First-principles data

Calculations on interstitial H in zinc-blende InP (space group F-43m) (in its lowest form at each charge) with DFT-r2SCAN yield a lowest of the three principal elastic dipole components, charge -1, Fermi level pinned to the VBM (positive = lattice dilation) of -0.8 eV, an intermediate principal component of the defect elastic dipole in charge state -1, Fermi energy at the valence-band maximum, positive for a defect that expands the host of 1.0 eV and a largest eigenvalue of the defect force-dipole tensor at charge -1, with the Fermi level at the valence band edge (positive when the defect expands the lattice) of 1.0 eV.